Calculated properties

(101) face of α-cristobalite (SiO2) bearing 4.9 single silanols (≡Si–OH) per square nanometre, reaction O-SiH3* + H2Se → O-SiH2(SeH)* + H2 (co-reactant's ligand exchange; following O-H* + SiH3(NiPr2) → O-SiH3* + HNiPr2; the grafted Si is bonded to one O of the surface), calculated in a cell of 1.63 square nanometers by RPBE//r2SCAN+rVV10 (remark: not checked against measurements) => reactant E_ad (negative for exothermic adsorption) -0.03 eV, overall reaction energy ΔE (isolated reactants → isolated products) -0.52 eV, final-state energy with the by-product desorbed, referenced to the isolated reactants (best site found) -0.58 eV, energy change on going from infinitely separated reactants to surface-bound products, before any desorb -0.51 eV, desorption energy of the gas-phase product -0.01 eV
(110) surface of germanium with every outermost atom terminated by a single hydrogen atom, etch step (*Ge)(*GeH)2Ge• + PF5(g) → (*Ge)(*GeH)2GeF + PF4(g) (the dangling bond taking F from PF5), computational cell spanning 1.36 nm² in the surface plane by r2SCAN+rVV10 (remark: not checked against measurements; a state is metallic, and so sensitive to the k-mesh) => initial-state adsorption energy E_ad (negative for binding) -0.29 eV